Computed values

We ran r2SCAN+D3(BJ)-ATM on carbon incorporated on the nitrogen sublattice (site 2 of 4) in GaN6Sc5 in Pmmm (1 in 24) and found that its substitution energy is 3.85 eV.

We ran r2SCAN meta-GGA on the (10-10) surface of Cu2LiP2Yb in P-3m1 (6.8 Å film) (remark: doubtful) and found that its density of states within about 0.2 eV of the Fermi level is 0.913 states/eV per atom.

We ran r2SCAN meta-GGA on a neutral O vacancy (next to 1 Ag and 3 Ga) in Ag2CrGaO4 in C2/m (32-atom cell) and found that its net spin moment of the cell is 0.000 μB and its largest spin moment on one atom is 2.540 μB.

When indium incorporated on the gallium sublattice in GaRu in P4/mmm (under -1.5% of biaxial strain in the (001) plane, 12.5% In) is calculated with DFT (PBEsol), the lattice constant a is 2.946 Å, the lattice constant c is 3.103 Å, the mean distance from the doped site to its 8 nearest neighbours is 2.670 Å and the change in volume per atom is 2.167 %.

When a 2D sheet of SiP (silicon monophosphide) in R3m (1 layer) is calculated with PBEsol+D3(BJ), the hole mass (harmonic mean over directions) is 2.675 m_e.

We ran DFT-LDA on a neutral manganese antisite on the platinum site (next to 1 Mn and 11 Pt) in MnPt8 in I4/mmm (27-atom cell) (remark: doubtful) and found that its net spin moment of the cell is 15.74 μB.

When BaPb3Se3S in I4/mmm is calculated with vdW-DF2 (remark: doubtful: it includes the strain energy of another functional's geometry), the energy of mixing from BaPb3S4 and BaPb3Se4 in the P4/mmm structure is 12.79 meV/atom.

When the (1 1 0) surface of Ni4Pd in I4/m (12.0 Å film) is calculated with HSE03, the net moment is 0.78 μB/atom.

When the (1 0 1) surface of As3Ba2La4N2 in I4/mmm (4.8 Å film) is calculated with HSE06 hybrid DFT, the work function is 2.12 eV.

When silver incorporated on the copper sublattice (site 1 of 4) in Cu8Mg3Y in Cm (1 in 24) is calculated with DFT (PBEsol), the substitution energy is 0.17 eV.

We ran r2SCAN meta-GGA on lithium incorporated on the copper sublattice in Al2CoCuNi in P3m1 (1 in 6) and found that its density of states within about 0.4 eV of the Fermi level is 0.569 states/eV per atom.

We ran DFT-LDA on the (0001) surface of In3Pt2 in P-3m1 (5.5 Å film) and found that its density of states within about 0.2 eV of the Fermi level is 0.415 states/eV per atom.

We ran HSE12s on a 2D sheet of SSeW in Pmma (1 layer) and found that its ionization energy is 5.75 eV.

When vanadium incorporated on the magnesium sublattice in pseudobrookite magnesium dititanate (1 in 6) is calculated with HSE06 hybrid DFT (remark: doubtful: the moment doesn't fit the electron count, so bands are partly filled on this k-mesh), the calculated widest gap near the Fermi level is 2.582 eV, the calculated gap between filled and empty levels is 0.000 eV, the net spin moment of the cell is 2 μB and the largest spin moment on one atom is 1.835 μB. As measured, undoped MgTi2O5 (pseudobrookite, Cmcm) has a band gap of 3.4 eV.

When a neutral gadolinium monovacancy (6-fold site) in Co3Ga2Gd in P6/mmm (36-atom cell) is calculated with PBEsol+DMFT, the largest lasting moment of a d shell in the paramagnet is 0.553 μB and the largest instantaneous moment of a d shell is 1.511 μB.

We ran r2SCAN+SOC on Au4Li2Pd in Immm and found that its calculated band gap is 0.00 eV.

When the (0 0 1) surface of AlPd2 in Pnma (7.8 Å film) is calculated with DFT-LDA, the density of states within about 0.2 eV of the Fermi level is 0.352 states/eV per atom.

When orthorhombic perovskite potassium metaniobate is calculated with r2SCAN-L, the calculated widest gap near the Fermi level is 2.216 eV and the calculated gap between filled and empty levels is 2.216 eV.

We ran vdW-DF3-opt1 on the (110) surface of YScIrZn in F-43m (7.1 Å film) and found that its work function is 3.67 eV.

We ran r2SCAN meta-GGA on the (1 0 0) surface of Ni2RuW in I-4m2 (7.4 Å film) and found that its work function is 4.72 eV.

When ZnCd3Ge4N8 in P1 is calculated with HSE06 hybrid DFT, the energy of mixing from ZnGeN2 and CdGeN2 in the Pna21 structure is 14.71 meV/atom.

We ran r2SCAN meta-GGA on a (001) film of Rh2Ni3 (about 13 Å thick ({110} on the underlying cubic axes), with Co for the outermost Ni) and found that its density of states within about 0.2 eV of the Fermi level is 0.807 states/eV per atom, its spin polarisation near the Fermi level is -36.75 % and its largest spin moment on one atom is 2.154 μB.

We ran DFT (PBEsol) on a neutral B-on-Ni antisite in LaNi3GaB in P-31m (36-atom cell, from the pure elements) and found that its defect formation energy is 2.22 eV.

When the (1 1 0) surface of Pb3S3Se2Sn2 in I4mm (5.9 Å film) is calculated with DFT (PBEsol), the surface energy is 0.16 J/m2.

When HfPdSi2 in Pmc21 is calculated with r2SCAN meta-GGA, the energy of formation is -0.44 eV/atom.

We ran DFT (PBEsol) on the neutral hydrogen interstitial in O6SbSr2Tl in R-3 (30-atom cell, from the pure elements) and found that its defect formation energy is -0.34 eV.

We ran DFT (PBEsol) on the (1 0 0) surface of Si3VW4 in I4/mcm (9.6 Å film) and found that its work function is 4.79 eV.

We ran r2SCAN meta-GGA on Ta substituting for Hf in Hf2Ge in I4/mcm (1 in 16) and found that its density of states within about 0.4 eV of the Fermi level is 0.369 states/eV per atom.

When a (110) thin film of Pt2SrZr (about 10 Å thick (on the ordered crystal's own axes)) is calculated with DFT (PBEsol), the lattice constant a is 4.791 Å, the lattice constant b is 7.383 Å, the mean distance to the nearest neighbour is 2.800 Å and the height between the outermost atoms is 7.957 Å.

We ran PET-OMAD-S (machine-learned potential) on a neutral antimony monovacancy (6-fold site) in BaPd6Sb4 in P-6m2 (33-atom cell, from the pure elements) and found that its defect formation energy is 1.75 eV.

When Ni substituting for Al in BaLaAl2Ge2 in P-3m1 (1 in 8) is calculated with DFT-LDA, the density of states within about 0.4 eV of the Fermi level is 0.500 states/eV per atom.

When ordered LiAlSe0.5S1.5 in C2 is calculated with BEEF-vdW (remark: doubtful), the hole mass (harmonic mean over directions) is 0.823 m_e.